| Compound | Space group | System | Theory | Calculated energy gap [eV] |
|---|---|---|---|---|
| Sb2Se2Te | R-3m | sheet, 1 layer | DFT-HSE06 | 1.2 |